DFT results

Task: estimate the r2SCAN result for the (110) surface of ScRhPtZn (F-43m) (6.6 Å film).
Answer: ⟨d_NN⟩ 2.631 Å, z_max − z_min of the slab's atomic positions 4.592 Å and shortest nearest-neighbor distance 2.548 Å

Task: estimate the r2SCAN result for a (110)-oriented surface of LaY₃Ag₂ intermetallic (P4/mmm, tetragonal) (film thickness 7.6 Å).
Answer: ⟨d_NN⟩ 3.117 Å, z_max − z_min of the slab's atomic positions 5.203 Å and shortest nearest-neighbor distance 3.021 Å

Q: What does PBEsol give for a (010)-cut slab of RuIrCo₃ intermetallic (roughly 7 angstroms thick, using the ordered phase's crystallographic axes, outermost cobalt atoms replaced by nickel)?
A: The ⟨d_NN⟩ is 2.467 Å, the z_max − z_min of the atomic positions is 5.282 Å and the shortest interatomic distance between a substituted site and the remainder of the film is 2.446 Å.

Q: What does PBEsol give for a (110)-oriented surface of YZrCo₂ intermetallic (P4/mmm, tetragonal) (film thickness 4.5 Å)?
A: The ⟨d_NN⟩ is 2.454 Å, the z_max − z_min of the slab's atomic positions is 2.550 Å and the shortest nearest-neighbor distance is 2.375 Å.

Task: estimate the r2SCAN result for a (10-10)-oriented surface of BaPdAg₂In₄ intermetallic (R-3m, rhombohedral) (film thickness 5.4 Å).
Answer: ⟨d_NN⟩ 2.857 Å, z_max − z_min of the slab's atomic positions 5.375 Å and shortest nearest-neighbor distance 2.650 Å

Task: estimate the r2SCAN result for a (100)-oriented surface of Mg₃WRh₄ intermetallic (I4/mmm, tetragonal) (film thickness 6.5 Å).
Answer: ⟨d_NN⟩ 2.580 Å, z_max − z_min of the slab's atomic positions 4.820 Å and shortest nearest-neighbor distance 2.501 Å

Task: estimate the HSE06 result for the ordered Sc₀.₆Ga₀.₂Al₀.₂N(010) surface (Imm2, orthorhombic) (film thickness 4.4 Å).
Answer: ⟨d_NN⟩ 2.089 Å, z_max − z_min of the slab's atomic positions 2.696 Å and shortest nearest-neighbor distance 1.997 Å

Q: What does PBEsol give for a (100) film of Nb2In5 (about 10 Å thick, with Al for the outermost In)?
A: The ⟨d_NN⟩ is 2.834 Å, the z_max − z_min of the atomic positions is 8.689 Å and the shortest interatomic distance between a substituted site and the remainder of the film is 2.704 Å.

Q: What does r2SCAN give for the Cs₂OsCl₅Br(100) surface (I4mm, tetragonal) (film thickness 14.6 Å)?
A: The ⟨d_NN⟩ is 2.639 Å, the z_max − z_min of the slab's atomic positions is 14.30 Å and the shortest nearest-neighbor distance is 2.321 Å.

Q: What does r2SCAN give for a (111)-oriented surface of platinum oxide (Pt₃O₄) (Pm-3n, cubic) (film thickness 6.4 Å)?
A: The ⟨d_NN⟩ is 1.936 Å, the z_max − z_min of the slab's atomic positions is 4.910 Å and the shortest nearest-neighbor distance is 1.908 Å.

Task: estimate the r2SCAN result for a (10-11)-oriented surface of Ir₃Co₂ intermetallic (R-3m, rhombohedral) (film thickness 6.9 Å).
Answer: ⟨d_NN⟩ 2.504 Å, z_max − z_min of the slab's atomic positions 5.926 Å and shortest nearest-neighbor distance 2.435 Å

Q: What does PBEsol give for a (110)-oriented surface of Au₅Zn₂Ga₂ intermetallic (C2/m, monoclinic) (film thickness 7.8 Å)?
A: The ⟨d_NN⟩ is 2.609 Å, the z_max − z_min of the slab's atomic positions is 5.571 Å and the shortest nearest-neighbor distance is 2.555 Å.

Task: estimate the PBEsol result for a (010)-cut slab of thallium selenide (Tl₂Se₅) (~12 Å thick, outermost Se replaced by S).
Answer: ⟨d_NN⟩ 2.551 Å, z_max − z_min of the atomic positions 11.87 Å and shortest interatomic distance between a substituted site and the remainder of the film 2.434 Å

Task: estimate the r2SCAN result for a (10-10)-oriented surface of nickel germanide (NiGe) (P6/mmm, hexagonal) (film thickness 5.7 Å).
Answer: ⟨d_NN⟩ 2.398 Å, z_max − z_min of the slab's atomic positions 4.271 Å and shortest nearest-neighbor distance 2.337 Å

Q: What does r2SCAN give for a (101)-oriented surface of Hf₅AlPb₂ intermetallic (I4/mcm, tetragonal) (film thickness 9.8 Å)?
A: The ⟨d_NN⟩ is 2.869 Å, the z_max − z_min of the slab's atomic positions is 8.591 Å and the shortest nearest-neighbor distance is 2.757 Å.

Q: What does r2SCAN give for a (001)-oriented surface of Ca₅Au₂ intermetallic (C2/c, monoclinic) (film thickness 3.8 Å)?
A: The ⟨d_NN⟩ is 2.939 Å, the z_max − z_min of the slab's atomic positions is 3.455 Å and the shortest nearest-neighbor distance is 2.904 Å.

Task: estimate the r2SCAN result for the (010) surface of SrLaIr2Ge4 (Amm2) (6.6 Å film).
Answer: ⟨d_NN⟩ 2.610 Å, z_max − z_min of the slab's atomic positions 4.828 Å and shortest nearest-neighbor distance 2.412 Å

Q: What does HSE06 give for a (110)-oriented surface of rubidium silver carbide (RbAgC₂) (P4/mmm, tetragonal) (film thickness 18.9 Å)?
A: The ⟨d_NN⟩ is 1.940 Å, the z_max − z_min of the slab's atomic positions is 16.10 Å and the shortest nearest-neighbor distance is 1.237 Å.

Task: estimate the r2SCAN result for a (100)-oriented surface of SrAuZn₃ intermetallic (I4mm, tetragonal) (film thickness 4.3 Å).
Answer: ⟨d_NN⟩ 2.648 Å, z_max − z_min of the slab's atomic positions 2.572 Å and shortest nearest-neighbor distance 2.523 Å

Task: estimate the r2SCAN result for a (11-20)-oriented surface of calcium platinum arsenide (CaPtAs) (P-6m2, hexagonal) (film thickness 6.3 Å).
Answer: ⟨d_NN⟩ 2.607 Å, z_max − z_min of the slab's atomic positions 4.717 Å and shortest nearest-neighbor distance 2.363 Å

Task: estimate the HSE06+D3 result for an ultrathin sheet of ordered MoS₀.₅Se₁.₅ (Pmc2₁, orthorhombic) (2L).
Answer: ⟨d_NN⟩ 2.444 Å, z_max − z_min of the atomic positions 9.876 Å and average interlayer distance d 6.518 Å

Q: What does r2SCAN give for the (10-11) surface of Ba2Au3 (R-3m) (12.2 Å film)?
A: The ⟨d_NN⟩ is 3.096 Å, the z_max − z_min of the slab's atomic positions is 11.06 Å and the shortest nearest-neighbor distance is 2.769 Å.

Task: estimate the r2SCAN result for a (100)-oriented surface of vanadium carbide (V₃C) (Pmmn, orthorhombic) (film thickness 6.2 Å).
Answer: ⟨d_NN⟩ 1.991 Å, z_max − z_min of the slab's atomic positions 4.518 Å and shortest nearest-neighbor distance 1.955 Å

Q: What does HSE06 give for a (101)-oriented surface of lithium chloride (LiCl) (P4₂/mnm, tetragonal) (film thickness 10.1 Å)?
A: The ⟨d_NN⟩ is 2.287 Å, the z_max − z_min of the slab's atomic positions is 8.127 Å and the shortest nearest-neighbor distance is 2.236 Å.

Q: What does r2SCAN give for a (10-10)-oriented surface of Mg₃PtPd₂Ga₃ intermetallic (P-62m, hexagonal) (film thickness 12.0 Å)?
A: The ⟨d_NN⟩ is 2.603 Å, the z_max − z_min of the slab's atomic positions is 10.50 Å and the shortest nearest-neighbor distance is 2.520 Å.

Q: What does PBEsol give for a (100)-cut slab of lanthanum cobalt nickel arsenide (LaCoNiAs₂) (~8 Å thick, outermost La replaced by Ce)?
A: The ⟨d_NN⟩ is 2.416 Å, the z_max − z_min of the atomic positions is 6.679 Å and the shortest interatomic distance between a substituted site and the remainder of the film is 2.830 Å.

Q: What does r2SCAN give for a (10-10)-oriented surface of ScRh₄Ga₃ intermetallic (R-3m, rhombohedral) (film thickness 5.0 Å)?
A: The ⟨d_NN⟩ is 2.514 Å, the z_max − z_min of the slab's atomic positions is 3.849 Å and the shortest nearest-neighbor distance is 2.455 Å.

Q: What does HSE06 give for a (010)-oriented surface of cadmium mercury zinc sulfide (CdHg₄ZnS₆) (Cm, monoclinic) (film thickness 18.4 Å)?
A: The ⟨d_NN⟩ is 2.453 Å, the z_max − z_min of the slab's atomic positions is 16.93 Å and the shortest nearest-neighbor distance is 2.331 Å.

Task: estimate the r2SCAN result for a (10-11)-oriented surface of Rh₂ZnSn₄ intermetallic (R-3m, rhombohedral) (film thickness 7.4 Å).
Answer: ⟨d_NN⟩ 2.625 Å, z_max − z_min of the slab's atomic positions 5.828 Å and shortest nearest-neighbor distance 2.520 Å

Q: What does r2SCAN give for the (010) surface of Ag3InSn2 (Cmcm) (4.3 Å film)?
A: The ⟨d_NN⟩ is 2.758 Å, the z_max − z_min of the slab's atomic positions is 4.547 Å and the shortest nearest-neighbor distance is 2.654 Å.

Task: estimate the r2SCAN result for the (11-20) surface of Ti4AlSnC2 (P-6m2) (4.6 Å film).
Answer: ⟨d_NN⟩ 2.221 Å, z_max − z_min of the slab's atomic positions 3.166 Å and shortest nearest-neighbor distance 1.993 Å

Task: estimate the PBEsol result for a (0001)-cut slab of titanium aluminum oxide (Ti₆Al₂O) (roughly 9 angstroms thick, using the ordered phase's crystallographic axes, outermost titanium atoms replaced by zirconium).
Answer: ⟨d_NN⟩ 2.277 Å, z_max − z_min of the atomic positions 7.429 Å and shortest interatomic distance between a substituted site and the remainder of the film 2.227 Å